Simulation summary

optB86b-vdW run on cubic lithium lutetium platinum germanide (LiLuPtGe) (space group F-43m) finished: ΔEf = -0.84 eV/atom
DFT (PBEsol) run on orthorhombic Ni7AgCuSn3 intermetallic (space group Imm2) finished: ΔEf = -0.11 eV/atom